Computed values

A neutral N atom on Si's site in 3C-SiC(001) 2×1 covered by H (1.52 nm² cell) was studied in r2SCAN+rVV10 (remark: the dopant has lost some of that site's bonds), where its d̄(N–host), ninth layer equals 1.58 Å.